Calculated properties

alpha-quartz germanium(IV) oxide, cadmium atom occupying a germanium lattice site; HSE06 hybrid DFT; minimum stable charge state -2 e
tetragonal lead(II) titanate (P4mm), gold atom occupying a titanium lattice site; DD-RSH-CAM; minimum stable charge state -3 e
MgZn3Se4 (P-43m), Nb on Zn's site, an ordered alloy; HSE06 hybrid DFT; minimum stable charge state 0.00 e
luzonite-type Ga0.75Al0.25As, boron in an interstitial position, ordered phase of the alloy; DD-RSH-CAM (remark: a lower state may be missing; a further charge may be stable; this method missed its lab check); minimum stable charge state -1 e
ordered In0.5Al0.5P (P-4m2), arsenic in an interstitial position; DD-RSH-CAM (remark: a lower state may be missing; a further charge may be stable; this method missed its lab check); minimum stable charge state -1 e
monoclinic As2Se3 (P21/c), Ca on As's site, on the 4e site with 3 Se neighbours at a mean 2.42 Å; DD-RSH-CAM (remark: this method missed its lab check); minimum stable charge state -1 e
Aurivillius-phase strontium bismuth tantalum oxide (Cmc21), fluorine in an interstitial position; r²SCAN with HSE06 band edges (remark: a lower state may be missing; a further charge may be stable); minimum stable charge state -1 e
cubic strontium titanium trioxide (Pm-3m), argon in an interstitial position; r²SCAN with HSE06 band edges (remark: the carriers may be the host's own; a lower state may be missing; the guest may have taken a host atom's site); minimum stable charge state 0.00 e
Al7BN8 (Cm), carbon atom occupying a boron lattice site, ordered phase of the alloy; HSE06 hybrid DFT (remark: a further charge may be stable; this method missed its lab check); minimum stable charge state -2 e
MgZnSe2 (P-4m2), Nb on Mg's site, an ordered alloy; r²SCAN+rVV10 with HSE06 band edges; minimum stable charge state 0.00 e
ordered Hf0.5Zr0.5O2 (P-1), platinum atom occupying a zirconium lattice site, ordered phase of the alloy; r²SCAN with HSE06 band edges; minimum stable charge state -4 e
stibnite Sb2S3 (Pnma), B on Sb's site, on the 4c site with 6 S neighbours at a mean 2.84 Å; r²SCAN+rVV10 with HSE06 band edges (remark: a further charge may be stable; a lower state may be missing); minimum stable charge state -2 e
InAl3P4 (P-43m), interstitial Mo, an ordered alloy; DD-RSH-CAM (remark: a lower state may be missing; a further charge may be stable; this method missed its lab check); minimum stable charge state 0.00 e
Si2CN4 (Aea2), Cr on C's site; DD-RSH-CAM (remark: the carriers may be the host's own; a charge may not be stable; this method missed its lab check); minimum stable charge state -4 e
ordered Sc0.125Al0.875N (Cm), gold atom occupying an aluminum lattice site, chemically ordered alloy, 2a site, 4 N neighbors, mean bond length 1.91 Å; HSE06 hybrid DFT (remark: a further charge may be stable); minimum stable charge state -2 e
ordered Mg0.5Zn0.5O (Pmc21), platinum atom occupying a magnesium lattice site, ordered phase of the alloy; HSE06 hybrid DFT (remark: a charge may not be stable); minimum stable charge state -2 e
cubic La2O3 (Ia-3), Ta on La's site, on the 24d site with 6 O neighbours at a mean 2.45 Å; r²SCAN with HSE06 band edges (remark: a further charge may be stable); minimum stable charge state 1 e
Pb2ZrTiO6 (lead zirconate titanate 50/50) (R3m), chromium in an interstitial position; DD-RSH-CAM (remark: a lower state may be missing; a further charge may be stable; this method missed its lab check); minimum stable charge state 0.00 e
ordered Mg0.75Cd0.25Te (P-43m), titanium atom occupying a cadmium lattice site, ordered phase of the alloy; HSE06 hybrid DFT (remark: this method missed its lab check); minimum stable charge state 0.00 e